Relaxed structures from a DFT study of a vacancy of Se next to interstitial H in ZnSe (F-43m)

They can include metastable forms and reference structures, such as a clean host or a free molecule. Learned potentials proposed many of the starting structures, and made any amorphous part.

A periodic cell (HSe127Zn128, charge -1), relaxed in DD-r2SCAN (15.6% exact exchange):
256
Lattice="-11.3277 11.3277 11.3277 11.3277 -11.3277 11.3277 11.3277 11.3277 -11.3277" pbc="T T T"
Se 9.911 9.912 -9.911
Zn 8.505 11.337 -8.493
Se 7.091 9.911 -7.085
Se 12.732 9.913 -7.085
Zn 8.495 8.487 -5.66
Zn 14.149 8.489 -5.677
Se 15.577 4.25 -4.25
Se 12.746 7.07 -4.252
Se 7.076 12.754 -4.252
Se 9.911 4.253 -4.221
Se 7.07 7.075 -4.246
Se 9.911 9.912 -4.248
Zn 5.661 2.834 -2.818
Zn 11.332 2.85 -2.799
Zn 17 2.85 -2.824
Zn 8.49 5.671 -2.82
Zn 14.177 5.673 -2.824
Zn 5.643 8.491 -2.829
Zn 11.334 8.494 -2.836
Zn 8.488 11.329 -2.836
Zn 5.645 14.151 -2.824
Zn 2.822 16.974 -2.824
Se 4.231 1.431 -1.399
Se 9.909 1.425 -1.395
Se 15.598 1.432 -1.395
Se 7.064 4.264 -1.399
Se 12.759 4.271 -1.395
Se 4.215 7.094 -1.404
Se 9.912 7.092 -1.411
Se 7.067 9.913 -1.423
Se 4.222 12.728 -1.416
Se 9.911 12.732 -1.411
Se 7.063 15.552 -1.395
Se 4.224 18.391 -1.395
Zn 5.65 0.009 0.007
Zn 11.339 0.012 0.009
Zn 17.013 0.008 0.01
Zn 8.486 2.845 0.007
Zn 2.816 2.864 0.007
Zn 14.206 2.879 0.014
Zn 0.033 5.742 0.046
Zn 5.631 5.679 0.007
Zn 11.335 5.686 0.01
Zn 2.753 8.463 0.046
Zn 8.486 8.504 0
Zn 5.635 11.308 0.003
Zn 2.715 14.044 0.02
Zn 8.487 14.137 0.01
Zn 5.616 16.945 0.014
Zn 2.809 19.815 0.01
Se 1.237 12.566 1.347
Se 4.23 -1.416 1.415
Se 9.911 -1.416 1.415
Se 15.592 -1.416 1.415
Se 1.397 1.433 1.415
Se 7.052 1.443 1.422
Se 12.77 1.442 1.409
Se 18.426 1.433 1.418
Se -1.413 4.283 1.415
Se 4.174 4.321 1.435
Se 9.911 4.265 1.415
Se 15.645 4.318 1.4
Se 7.062 7.098 1.415
Se 12.76 7.099 1.418
Se 4.212 9.908 1.415
Se 9.911 9.912 1.417
Se 7.062 12.725 1.418
Se 4.178 15.506 1.4
Se 1.396 18.391 1.418
Se 1.211 7.284 1.508
Zn 2.81 0.009 2.822
Zn 8.483 0.012 2.816
Zn 14.175 0.01 2.821
Zn 11.338 2.848 2.821
Zn -0.014 2.863 2.835
Zn 5.614 2.882 2.815
Zn 17.014 2.865 2.827
Zn -2.803 5.748 2.829
Zn 8.486 5.685 2.822
Zn 14.192 5.686 2.827
Zn 2.691 5.804 2.796
Zn 5.632 8.51 2.835
Zn 11.337 8.506 2.835
Zn 2.747 11.298 2.829
Zn 8.486 11.318 2.835
Zn -0.03 14.075 2.83
Zn 5.63 14.137 2.827
Zn -2.819 16.96 2.835
Zn 2.809 16.959 2.827
Zn -0.01 19.814 2.835
Zn -0.554 9.049 2.939
Zn -2.283 10.778 2.938
Se 7.069 -1.417 4.225
Se 12.753 -1.415 4.225
Se 4.225 1.433 4.228
Se 9.912 1.426 4.224
Se 15.592 1.432 4.231
Se -4.23 4.287 4.232
Se 1.401 4.278 4.247
Se 7.062 4.27 4.228
Se 12.759 4.265 4.231
Se 4.217 7.094 4.247
Se 9.91 7.091 4.243
Se 4.208 12.725 4.232
Se 9.912 12.732 4.243
Se -4.234 15.545 4.247
Se 1.397 15.536 4.232
Se 7.063 15.558 4.231
Se 4.23 18.391 4.231
Se -1.416 1.429 4.255
Se -1.42 7.092 4.306
Se -4.237 9.908 4.306
Se 1.403 9.916 4.306
Se 7.066 9.911 4.255
Se -1.413 12.732 4.306
Se -1.417 18.394 4.255
Zn 8.496 -2.831 5.637
Zn 14.177 -2.839 5.628
Zn 5.645 0.008 5.628
Zn 11.326 -0.001 5.637
Zn 14.165 2.838 5.648
Zn 8.488 2.85 5.628
Zn 5.657 16.986 5.648
Zn 0 0.009 5.668
Zn 17.001 0.007 5.65
Zn -2.835 2.859 5.662
Zn 2.818 2.856 5.651
Zn -5.658 5.67 5.668
Zn -0.012 5.679 5.683
Zn 5.639 5.677 5.651
Zn 11.334 5.674 5.65
Zn -2.869 8.459 5.71
Zn 2.816 8.507 5.683
Zn 8.486 8.495 5.668
Zn -5.65 11.316 5.684
Zn 5.636 11.33 5.662
Zn 0.036 11.365 5.71
Zn -2.821 14.145 5.684
Zn 8.488 14.15 5.65
Zn 2.825 14.153 5.668
Zn -5.652 16.967 5.651
Zn 0.001 16.964 5.662
Se 12.766 -4.271 7.024
Se 9.911 -1.416 7.047
Se 7.056 1.439 7.024
Se 7.078 -4.249 7.051
Se 4.24 -1.413 7.052
Se 15.582 -1.419 7.052
Se 1.425 1.421 7.082
Se 12.744 1.417 7.051
Se -1.417 4.243 7.106
Se 15.572 4.245 7.077
Se 4.243 4.252 7.08
Se 9.908 4.255 7.052
Se -4.273 7.056 7.14
Se 1.417 7.078 7.111
Se 7.074 7.07 7.082
Se 12.753 7.077 7.076
Se -7.086 9.911 7.107
Se -1.417 9.912 7.1
Se 4.252 9.912 7.106
Se 9.911 9.912 7.08
Se -4.25 12.746 7.111
Se 7.069 12.747 7.076
Se 1.44 12.768 7.141
Se -7.077 15.572 7.08
Zn 11.353 -2.858 8.429
Zn 8.469 0.026 8.429
Zn 11.332 -8.475 8.498
Zn 8.498 -5.666 8.465
Zn 14.159 -5.664 8.492
Zn 5.662 -2.829 8.465
Zn 2.852 0.005 8.498
Zn 14.161 -0.003 8.465
Zn 0.004 2.825 8.508
Zn 5.663 2.832 8.492
Zn 11.324 2.834 8.465
Zn -2.837 5.646 8.529
Zn 8.49 5.643 8.498
Zn 2.833 5.662 8.51
Zn -5.682 8.491 8.529
Zn -0.008 8.503 8.508
Zn 5.67 8.491 8.508
Zn 11.329 8.489 8.491
Zn -8.503 11.333 8.508
Zn -2.826 11.321 8.508
Zn 2.849 11.333 8.529
Zn 8.494 11.335 8.491
Se 9.948 -4.267 9.844
Se 12.762 -1.453 9.844
Se 7.06 -1.379 9.844
Se 9.875 1.435 9.844
Se 9.91 -9.9 9.905
Se 7.095 -7.055 9.911
Se 12.729 -7.047 9.923
Se 4.272 -4.233 9.911
Se 1.427 -1.417 9.905
Se 4.28 1.401 9.924
Se 1.431 4.231 9.928
Se 7.094 4.215 9.924
Se 12.728 4.223 9.911
Se -1.414 7.071 9.933
Se 4.264 7.065 9.928
Se 9.912 7.068 9.905
Se -4.257 9.914 9.933
Se 1.424 9.91 9.933
Se 7.091 9.912 9.917
Se 12.731 9.911 9.917
Zn 8.718 -2.609 11.145
Zn 11.104 -0.223 11.145
Zn 11.319 -11.318 11.327
Zn 8.515 -8.467 11.33
Zn 5.779 -5.548 11.347
Zn 2.86 -2.812 11.33
Zn 0.009 -0.008 11.327
Zn 2.863 2.817 11.335
Zn 5.678 5.632 11.335
Zn 11.307 5.635 11.33
Zn 0.009 5.651 11.335
Zn -2.844 8.484 11.337
Zn 2.844 8.486 11.335
Zn 8.503 8.486 11.327
H 9.912 -1.416 11.449
Zn 5.742 0.033 11.373
Zn 8.462 2.753 11.373
Se 7.257 -4.07 12.674
Se 4.283 -1.413 12.742
Se 1.433 1.398 12.743
Se -1.416 4.23 12.743
Se 9.908 4.213 12.743
Se -4.275 7.053 12.737
Se 1.443 7.053 12.75
Se 7.097 7.062 12.743
Se 7.284 1.212 12.836
Se 4.321 4.175 12.763
Zn 5.804 2.691 14.124
Zn 0.009 2.81 14.149
Zn -2.843 5.648 14.148
Zn 2.881 5.614 14.142
Zn -5.68 8.485 14.148
Zn 0.011 8.484 14.144
Zn 5.685 8.487 14.149
Zn 5.748 -2.803 14.157
Zn 2.863 -0.014 14.163
Se 4.286 -4.23 15.559
Se 1.428 -1.415 15.583
Se 4.277 1.402 15.575
Se 1.432 4.225 15.556
Se -1.418 7.07 15.552
Se 4.27 7.063 15.556
Zn 2.859 -2.834 16.989
Zn 0.008 0.001 16.996
Zn 2.855 2.819 16.979
Zn 0.007 5.646 16.956
Se 1.42 1.426 18.41
Se -1.414 4.241 18.38

A periodic cell (HSe127Zn128, charge +1), relaxed in r2SCAN:
256
Lattice="-11.333 11.333 11.333 11.333 -11.333 11.333 11.333 11.333 -11.333" pbc="T T T"
Se 9.917 9.92 -9.913
Zn 11.309 8.524 -8.476
Zn 8.498 11.338 -8.49
Se 7.096 9.896 -7.086
Se 9.915 12.749 -7.075
Zn 5.683 5.667 -5.663
Zn 16.997 5.661 -5.657
Zn 8.499 8.483 -5.663
Zn 14.165 8.499 -5.654
Zn 5.672 11.319 -5.669
Zn 11.327 11.331 -5.657
Zn 8.496 14.165 -5.658
Zn 11.355 5.689 -5.612
Se 9.916 4.25 -4.235
Se 15.572 4.247 -4.248
Se 4.259 4.253 -4.248
Se 7.086 7.08 -4.239
Se 12.764 7.098 -4.212
Se 4.249 9.917 -4.244
Se 9.913 9.906 -4.248
Se 7.077 12.743 -4.246
Zn 5.657 2.839 -2.812
Zn 11.331 2.835 -2.816
Zn 16.994 2.83 -2.83
Zn 2.838 5.67 -2.83
Zn 8.501 5.665 -2.816
Zn 14.174 5.661 -2.812
Zn 5.665 8.501 -2.825
Zn 11.327 8.508 -2.812
Zn 2.833 11.333 -2.826
Zn 8.496 11.328 -2.83
Zn 5.663 14.16 -2.823
Se 4.241 1.415 -1.406
Se 9.92 1.413 -1.402
Se 15.59 1.405 -1.407
Se 21.247 1.416 -1.418
Se 12.753 4.246 -1.402
Se 18.415 4.248 -1.417
Se 1.417 4.252 -1.417
Se 7.079 4.254 -1.402
Se 4.241 7.095 -1.407
Se 9.912 7.087 -1.402
Se 1.403 9.942 -1.398
Se 7.071 9.924 -1.407
Se 9.914 12.749 -1.417
Se 4.224 12.763 -1.398
Se 7.082 15.581 -1.417
Se 4.246 18.413 -1.418
Zn 0.333 17.333 -0.335
Zn 5.671 0.005 0
Zn 11.342 -0.007 0.007
Zn 2.825 2.836 0.005
Zn 8.5 2.834 0.006
Zn 14.173 2.824 0.007
Zn 0.001 5.666 0.001
Zn 5.659 5.676 0.007
Zn 11.332 5.666 0.006
Zn 2.827 8.515 0.009
Zn 8.49 8.507 0.007
Zn 14.161 8.495 0
Zn 5.651 11.339 0.009
Zn 0.012 11.347 0.052
Zn 2.819 14.154 0.052
Se 4.257 -1.409 1.427
Se 1.41 1.416 1.42
Se 7.082 1.416 1.421
Se 12.772 1.394 1.425
Se 18.42 1.412 1.417
Se -1.417 4.25 1.415
Se 9.916 4.25 1.422
Se 15.59 4.246 1.418
Se 4.242 4.254 1.418
Se 1.412 7.088 1.417
Se 7.06 7.106 1.425
Se 12.749 7.083 1.421
Se -1.418 9.913 1.42
Se 9.912 9.924 1.418
Se 4.191 9.975 1.432
Se 7.078 12.754 1.417
Se 4.253 15.584 1.42
Se 1.437 18.437 1.449
Se 1.258 12.907 1.473
H -1.417 15.583 2.271
Zn 2.826 0.004 2.837
Zn 8.499 -0.009 2.826
Zn 14.202 -0.037 2.826
Zn -0.008 2.834 2.837
Zn 5.657 2.833 2.826
Zn 11.343 2.823 2.821
Zn 17.005 2.83 2.833
Zn -2.826 5.666 2.837
Zn 2.826 5.669 2.833
Zn 8.489 5.677 2.821
Zn 14.175 5.667 2.826
Zn 0.001 8.495 2.843
Zn 5.629 8.536 2.826
Zn 11.333 8.509 2.826
Zn 8.496 11.34 2.833
Zn 2.745 11.421 2.827
Zn 5.671 14.165 2.843
Zn -2.81 11.309 2.857
Zn -0.238 14.404 2.889
Zn -2.596 16.762 2.889
Zn 2.857 16.976 2.857
Se 7.083 -1.42 4.25
Se 12.763 -1.428 4.245
Se 4.246 1.417 4.25
Se 9.921 1.408 4.239
Se 15.594 1.403 4.245
Se -4.244 4.247 4.249
Se 12.758 4.245 4.239
Se 1.41 4.253 4.249
Se 7.074 4.255 4.239
Se 4.238 7.097 4.245
Se 9.911 7.092 4.239
Se 1.402 9.937 4.247
Se 7.069 9.928 4.245
Se 4.229 12.763 4.247
Se 4.248 -4.249 4.258
Se 1.417 -1.418 4.258
Se -1.416 7.084 4.258
Se -4.252 9.918 4.258
Se -1.444 12.773 4.262
Se -4.227 15.556 4.262
Se 1.393 15.61 4.262
Se 7.081 15.582 4.258
Se -1.39 18.393 4.262
Zn 11.342 -0.007 5.649
Zn 8.486 2.82 5.629
Zn 14.173 2.824 5.648
Zn 5.659 5.676 5.648
Zn 11.346 5.68 5.629
Zn 8.49 8.507 5.648
Zn 11.334 -5.663 5.675
Zn 8.497 -2.846 5.658
Zn 14.18 -2.839 5.664
Zn 5.659 -0.007 5.657
Zn 2.82 2.831 5.658
Zn -5.654 5.669 5.658
Zn 0.002 5.668 5.675
Zn -2.828 8.502 5.676
Zn 2.827 8.514 5.664
Zn -5.666 11.334 5.679
Zn 5.651 11.339 5.664
Zn -0.001 11.35 5.67
Zn -2.856 14.144 5.721
Zn 2.816 14.166 5.67
Zn 8.497 14.163 5.675
Se 9.916 4.25 7.034
Se 9.916 -7.083 7.086
Se 7.082 -4.251 7.086
Se 12.756 -4.244 7.087
Se 4.252 -1.414 7.087
Se 9.928 -1.429 7.067
Se 1.415 1.416 7.086
Se 7.082 1.416 7.073
Se 12.753 1.412 7.075
Se -1.417 4.25 7.086
Se 15.595 4.238 7.067
Se 4.236 4.262 7.067
Se -4.249 7.084 7.086
Se 1.422 7.09 7.087
Se 7.078 7.087 7.075
Se 12.75 7.084 7.073
Se -7.086 9.914 7.087
Se -1.414 9.926 7.085
Se 4.25 9.916 7.089
Se 9.904 9.929 7.066
Se -4.265 12.735 7.121
Se 7.076 12.744 7.087
Se 1.412 12.753 7.094
Zn 11.318 2.847 8.433
Zn 8.513 5.653 8.433
Zn 11.332 -8.497 8.502
Zn 8.499 -5.669 8.502
Zn 5.664 -2.838 8.499
Zn 11.339 -2.83 8.51
Zn 2.828 -0.002 8.499
Zn 8.494 -0.036 8.456
Zn -0.003 2.833 8.502
Zn 5.629 2.828 8.456
Zn -2.831 5.666 8.502
Zn 2.836 5.673 8.51
Zn 14.202 5.671 8.456
Zn -5.662 8.502 8.499
Zn 0.003 8.505 8.503
Zn 5.665 8.5 8.507
Zn 11.337 8.536 8.455
Zn -8.498 11.338 8.499
Zn -2.828 11.324 8.521
Zn 2.834 11.332 8.508
Zn 8.493 11.33 8.51
Se 4.257 -4.248 9.927
Se 9.918 -4.249 9.916
Se 1.418 -1.408 9.927
Se 7.086 -1.414 9.915
Se 4.252 1.42 9.915
Se 9.943 1.398 9.881
Se 12.767 4.223 9.881
Se 1.417 4.252 9.916
Se 7.064 4.277 9.881
Se -1.415 7.084 9.916
Se 4.275 7.07 9.935
Se 9.889 7.102 9.881
Se -4.252 9.908 9.927
Se 1.428 9.909 9.926
Se 7.095 9.891 9.935
Se 12.746 9.914 9.915
Zn 8.166 2.5 10.998
Zn 11.332 -11.326 11.33
Zn 8.498 -8.5 11.334
Zn 5.673 -5.669 11.338
Zn 8.5 -2.841 11.33
Zn -0.004 0.007 11.338
Zn 5.635 -0.031 11.33
Zn -2.834 2.832 11.334
Zn 2.825 2.834 11.33
Zn -5.66 5.666 11.33
Zn -0.001 5.668 11.334
Zn -8.469 8.531 11.33
Zn -2.831 8.492 11.338
Zn 2.848 8.494 11.342
Zn 5.672 11.318 11.342
Zn 5.68 5.679 11.385
Zn 8.487 8.486 11.385
Se -1.417 4.25 12.748
Se 7.089 -4.249 12.753
Se 4.242 -1.424 12.76
Se 1.417 1.423 12.754
Se 7.062 1.396 12.782
Se 4.246 4.249 12.753
Se 7.24 6.925 12.806
Se -4.251 7.077 12.754
Se 1.421 7.079 12.75
Se -1.414 9.909 12.751
Se 4.307 9.858 12.765
Zn 5.673 -2.837 14.17
Zn 2.829 0.007 14.17
Zn -0.001 2.841 14.17
Zn 5.642 2.857 14.19
Zn -2.833 5.659 14.17
Zn 2.828 5.668 14.176
Zn 5.754 8.412 14.16
Zn -5.663 8.493 14.17
Zn 0.002 8.493 14.166
Se 4.253 -4.251 15.583
Se 1.415 -1.413 15.583
Se -1.42 1.423 15.582
Se 4.251 1.415 15.591
Se 1.417 4.251 15.591
Se -1.414 7.077 15.582
Se 4.27 7.069 15.58
Zn 2.84 -2.826 16.99
Zn 0.002 0.013 16.991
Zn 2.835 2.839 17.009
Se 1.416 1.418 18.419

A periodic cell (HSe127Zn128, charge -1), relaxed in r2SCAN:
256
Lattice="-11.333 11.333 11.333 11.333 -11.333 11.333 11.333 11.333 -11.333" pbc="T T T"
Se 9.916 9.916 -9.916
Zn 8.509 11.342 -8.497
Se 7.094 9.915 -7.088
Se 12.738 9.918 -7.088
Zn 8.499 8.491 -5.662
Zn 14.156 8.493 -5.68
Se 15.585 4.252 -4.252
Se 12.752 7.073 -4.254
Se 9.916 9.916 -4.25
Se 7.079 12.76 -4.254
Se 9.916 4.254 -4.224
Se 7.073 7.078 -4.248
Zn 5.665 2.834 -2.82
Zn 11.338 2.851 -2.801
Zn 17.008 2.851 -2.825
Zn 8.495 5.673 -2.822
Zn 14.184 5.676 -2.825
Zn 5.646 8.495 -2.831
Zn 11.339 8.498 -2.838
Zn 8.492 11.335 -2.838
Zn 5.648 14.157 -2.825
Zn 2.824 16.982 -2.825
Se 4.233 1.431 -1.4
Se 9.914 1.425 -1.396
Se 15.605 1.433 -1.396
Se 7.068 4.266 -1.4
Se 12.765 4.273 -1.396
Se 4.217 7.097 -1.405
Se 9.916 7.095 -1.412
Se 7.071 9.917 -1.423
Se 4.224 12.734 -1.417
Se 9.915 12.738 -1.412
Se 7.066 15.56 -1.396
Se 4.226 18.4 -1.396
Zn 5.653 0.009 0.007
Zn 11.344 0.012 0.009
Zn 17.021 0.008 0.01
Zn 8.49 2.846 0.007
Zn 2.818 2.865 0.007
Zn 14.213 2.88 0.014
Zn 0.035 5.745 0.046
Zn 5.635 5.681 0.007
Zn 11.341 5.689 0.01
Zn 2.754 8.465 0.046
Zn 8.49 8.508 0
Zn 5.638 11.313 0.003
Zn 2.716 14.05 0.02
Zn 8.491 14.144 0.01
Zn 5.619 16.952 0.014
Zn 2.81 19.824 0.01
Se 1.238 12.572 1.347
Se 4.232 -1.416 1.416
Se 9.916 -1.417 1.416
Se 15.6 -1.417 1.416
Se 1.398 1.434 1.415
Se 7.055 1.444 1.423
Se 12.776 1.443 1.41
Se 18.435 1.434 1.418
Se -1.413 4.286 1.415
Se 4.176 4.323 1.436
Se 9.915 4.267 1.416
Se 15.652 4.32 1.401
Se 7.065 7.101 1.415
Se 12.766 7.102 1.418
Se 4.214 9.913 1.415
Se 9.916 9.916 1.417
Se 7.066 12.731 1.418
Se 4.179 15.513 1.401
Se 1.397 18.399 1.419
Se 1.21 7.289 1.51
Zn 2.811 0.009 2.823
Zn 8.487 0.012 2.818
Zn 14.181 0.01 2.822
Zn 11.343 2.849 2.822
Zn -0.014 2.864 2.836
Zn 5.616 2.883 2.816
Zn 17.021 2.866 2.829
Zn 8.49 5.688 2.823
Zn 14.198 5.689 2.829
Zn -2.805 5.751 2.831
Zn 2.692 5.807 2.795
Zn 5.635 8.514 2.836
Zn 11.342 8.509 2.836
Zn 2.749 11.304 2.831
Zn 8.49 11.323 2.836
Zn -0.029 14.082 2.831
Zn 5.633 14.144 2.829
Zn -2.82 16.969 2.836
Zn 2.81 16.967 2.829
Zn -0.01 19.824 2.836
Zn -0.558 9.057 2.933
Zn -2.28 10.779 2.931
Se 7.072 -1.418 4.227
Se 12.759 -1.415 4.227
Se 4.227 1.434 4.23
Se 9.917 1.427 4.227
Se 15.599 1.433 4.233
Se -4.232 4.289 4.234
Se 1.402 4.281 4.248
Se 7.065 4.273 4.231
Se 12.765 4.267 4.233
Se 4.218 7.098 4.248
Se 9.914 7.094 4.245
Se 4.21 12.731 4.234
Se 9.917 12.739 4.245
Se 1.397 15.544 4.234
Se -4.236 15.552 4.248
Se 7.067 15.566 4.233
Se 4.232 18.4 4.233
Se -1.417 1.43 4.257
Se -1.42 7.099 4.304
Se -4.236 9.914 4.304
Se 1.4 9.919 4.303
Se 7.069 9.916 4.257
Se -1.415 12.735 4.304
Se -1.418 18.403 4.257
Zn 8.5 -2.832 5.64
Zn 14.184 -2.841 5.631
Zn 5.648 0.008 5.631
Zn 11.331 -0.001 5.64
Zn 8.491 2.851 5.631
Zn 0 0.009 5.671
Zn 17.008 0.006 5.653
Zn 14.171 2.839 5.651
Zn -2.836 2.861 5.664
Zn 2.819 2.858 5.654
Zn -5.661 5.673 5.671
Zn -0.013 5.682 5.684
Zn 5.641 5.68 5.654
Zn 11.339 5.676 5.653
Zn -2.871 8.463 5.711
Zn 2.817 8.512 5.684
Zn 8.49 8.499 5.671
Zn -5.652 11.32 5.684
Zn 5.639 11.335 5.664
Zn 0.036 11.37 5.711
Zn -2.821 14.151 5.684
Zn 2.826 14.16 5.671
Zn 8.493 14.157 5.653
Zn -5.654 16.975 5.654
Zn 0.002 16.972 5.664
Zn 5.661 16.994 5.651
Se 12.772 -4.272 7.029
Se 7.06 1.439 7.029
Se 7.082 -4.251 7.055
Se 4.243 -1.414 7.057
Se 9.916 -1.417 7.051
Se 15.588 -1.419 7.056
Se 1.426 1.422 7.086
Se 12.75 1.417 7.055
Se -1.418 4.246 7.109
Se 15.58 4.247 7.081
Se 4.245 4.254 7.084
Se 9.913 4.256 7.056
Se -4.274 7.06 7.143
Se 1.417 7.082 7.112
Se 7.077 7.074 7.086
Se 12.759 7.08 7.079
Se -7.088 9.916 7.109
Se -1.417 9.916 7.102
Se 4.253 9.917 7.109
Se 9.916 9.916 7.083
Se -4.252 12.751 7.112
Se 1.44 12.773 7.143
Se 7.072 12.753 7.079
Se -7.079 15.579 7.083
Zn 11.358 -2.859 8.435
Zn 8.474 0.026 8.435
Zn 11.337 -8.48 8.502
Zn 8.502 -5.667 8.47
Zn 14.166 -5.667 8.496
Zn 5.665 -2.83 8.47
Zn 2.853 0.005 8.502
Zn 14.167 -0.003 8.47
Zn 0.004 2.827 8.511
Zn 5.665 2.834 8.496
Zn 11.329 2.834 8.47
Zn -2.839 5.649 8.532
Zn 8.494 5.646 8.502
Zn 2.834 5.666 8.513
Zn -5.685 8.495 8.533
Zn -0.008 8.507 8.512
Zn 5.672 8.495 8.511
Zn 11.334 8.493 8.495
Zn -8.507 11.337 8.511
Zn -2.827 11.326 8.512
Zn 2.85 11.338 8.533
Zn 8.498 11.34 8.495
Se 9.915 -9.905 9.91
Se 7.098 -7.058 9.916
Se 12.735 -7.051 9.928
Se 9.953 -4.269 9.851
Se 4.274 -4.234 9.916
Se 12.768 -1.453 9.851
Se 1.428 -1.417 9.91
Se 7.064 -1.38 9.851
Se 4.282 1.403 9.928
Se 9.879 1.435 9.851
Se 1.431 4.234 9.933
Se 7.097 4.217 9.928
Se 12.734 4.225 9.916
Se -1.415 7.075 9.937
Se 4.265 7.068 9.933
Se 9.917 7.072 9.91
Se -4.259 9.919 9.937
Se 1.424 9.914 9.937
Se 7.094 9.917 9.921
Se 12.738 9.916 9.921
Zn 8.725 -2.608 11.155
Zn 11.107 -0.226 11.155
Zn 11.325 -11.324 11.333
Zn 8.519 -8.471 11.336
Zn 2.861 -2.813 11.336
Zn 0.008 -0.008 11.333
Zn 2.864 2.819 11.34
Zn 5.68 5.635 11.34
Zn 11.313 5.638 11.336
Zn 0.009 5.654 11.34
Zn -2.846 8.488 11.342
Zn 2.846 8.491 11.34
Zn 8.507 8.491 11.333
Zn 5.782 -5.55 11.353
Zn 5.744 0.035 11.379
Zn 8.464 2.755 11.379
H 9.916 -1.417 11.462
Se 7.261 -4.072 12.681
Se 4.285 -1.413 12.748
Se 1.433 1.399 12.748
Se -1.417 4.233 12.749
Se 9.912 4.214 12.748
Se -4.277 7.057 12.743
Se 7.1 7.066 12.748
Se 7.288 1.211 12.843
Se 4.322 4.177 12.769
Se 1.443 7.056 12.756
Zn 5.806 2.693 14.129
Zn 2.882 5.617 14.149
Zn 5.75 -2.805 14.164
Zn 2.864 -0.014 14.169
Zn 0.008 2.812 14.156
Zn -2.844 5.651 14.155
Zn -5.683 8.489 14.155
Zn 0.011 8.488 14.151
Zn 5.687 8.491 14.156
Se 4.289 -4.231 15.567
Se 1.429 -1.416 15.59
Se 4.28 1.402 15.581
Se 1.433 4.227 15.564
Se -1.418 7.073 15.56
Se 4.272 7.066 15.563
Zn 2.86 -2.836 16.997
Zn 0.008 0.001 17.004
Zn 2.857 2.82 16.987
Zn 0.007 5.649 16.964
Se 1.421 1.426 18.419
Se -1.414 4.244 18.39
